Computed values

MS2 gives Fe2Co5Ni [P4/mmm] (+2% uniaxial strain along [001]) a volume of 11.1 Å³ per atom.

PET-MAD-S 1.6 (machine-learned potential) predicts that monoclinic MoSi₆W₂ [C2/m] ((001)-plane biaxial strain: +0.75%) has a volume of 13.5 Å³ per atom.